Simulation summary

Q: What does r2SCAN+rVV10 give for a surface N atom (bonded to Si, and to Mo of the adsorbate; accepting an H bond from N; level with the adsorbate-free surface's top heavy atom) beside the adsorbed product of the step N-MoF5* + N2H4 → N-MoF4(NHNH2)* + HF (earlier: MoF6 binds at N-H and loses F as HF) on (0001)-oriented β-Si3N4 with surface concentrations of 6.0 × 10¹⁴ NH2/cm² and 6.0 × 10¹⁴ NH/cm² (at a coverage of 0.67/nm²) (remark: the product may have lower forms)?
A: The length of the N–Si bond is 1.73 angstrom, the interatomic distance of the N-Mo bond (substrate to adsorbate) is 1.77 angstrom and the H···acceptor distance of the hydrogen bond accepted from N is 1.86 angstrom.